DFT results

HSE06 ΔSCF on r²SCAN+rVV10 geometries run on dehydrated amorphous SiO₂ surface exposing strained silicon atoms and bearing 1.4 free OH groups per square nanometer, F atom (bonded to Si of the surface) of reacted WF6 (split into F5W (on O) and F (on Si)), surface coverage 0.69 nm⁻² (remark: its lab check passed, but had no case like this; one small patch, and a learned potential made the glass; the surface is metastable, as it has a lower form; other products may be lower) finished: core-level F 1s binding energy (from the vacuum level of the adsorbate-free surface, calibrated to one measured line) = 692.60 eV
HSE06 ΔSCF on r²SCAN+rVV10 geometries run on fluorinated α-Al2O3(0001), with 5.1 terminal F and 5.1 bridging F per nm², surface F atom (bonded to 3 Al; 2.3 Å below the surface's top heavy atom; one of 7 alike) (remark: its lab check passed, but had no case like this) finished: core-level F 1s binding energy (from the vacuum level, calibrated to one measured line) = 695.47 eV
PBEsol ΔSCF on r²SCAN+rVV10 geometries run on clean m-HfO₂(-111), F atom (bonded to 3 Hf of the surface) of reacted WF6 (split into F5W (on Hf and O) and F (on Hf)), surface coverage 0.76 nm⁻² (remark: its lab check passed, but had no case like this; other products may be lower) finished: core-level F 1s binding energy (from the vacuum level of the adsorbate-free surface, calibrated to one measured line) = 690.57 eV
PBEsol ΔSCF on r²SCAN+rVV10 geometries run on Si(100)-(2×1), with one H on each dimer atom, F atom (bonded to Si of the surface; one of 2 alike) of reacted SF4 (split into F2S (on Si) and 2 × F (on Si)), coverage 0.85 per nm² (remark: its lab check passed, but had no case like this; other products may be lower) finished: core-level F 1s binding energy (from the vacuum level of the adsorbate-free surface, calibrated to one measured line) = 690.18 eV